- amorphous As36S53Sb11: HSE06 hybrid DFT (remark: a learned potential made the glass) theoretical gap without tail states 2.432 eV
- amorphous Ge35S57Si8: HSE06 hybrid DFT (remark: a learned potential made the glass) theoretical gap without tail states 2.599 eV
- amorphous Ge22Se63Si15: r²SCAN+D3 (remark: a learned potential made the glass) theoretical gap without tail states 1.774 eV
- amorphous Ge28As24Te48: r²SCAN+D3 (remark: a learned potential made the glass) theoretical gap without tail states 1.026 eV
- amorphous As30Ge19S36.2Se14.8: HSE06 hybrid DFT (remark: a learned potential made the glass) theoretical gap without tail states 2.315 eV
- amorphous Ge19Se66Si15: r²SCAN+D3 (remark: a learned potential made the glass) theoretical gap without tail states 1.750 eV
- amorphous Ge25S22.5Te52.5: HSE06 hybrid DFT (remark: a learned potential made the glass) theoretical gap without tail states 1.516 eV
- amorphous As19Ge6Se75: HSE06 hybrid DFT (remark: a learned potential made the glass) theoretical gap without tail states 2.198 eV
- amorphous Ge24S61.6Te14.4: HSE06 hybrid DFT (remark: a learned potential made the glass) theoretical gap without tail states 2.501 eV
- amorphous Ge17Se83: HSE06 hybrid DFT (remark: a learned potential made the glass) theoretical gap without tail states 2.312 eV
- amorphous As27S55.8Si5Te12.2: HSE06 hybrid DFT (remark: a learned potential made the glass) theoretical gap without tail states 2.326 eV
- amorphous Ge32Se68: HSE06 hybrid DFT (remark: a learned potential made the glass) theoretical gap without tail states 2.295 eV
- amorphous As49Ga9Se31.9Te10.1: HSE06 hybrid DFT (remark: a learned potential made the glass) theoretical gap without tail states 1.693 eV